[MACE-MPA-0+D3(BJ) (machine-learned potential)] Ga₄CdSb₄S (space group R3m): bulk modulus K = 54 GPa
[HSE03] RhCs₂F₄Cl₂ (space group I4/mmm), (100) facet, 6.9 Å thick: largest atomic spin magnetic moment = 0.687 μB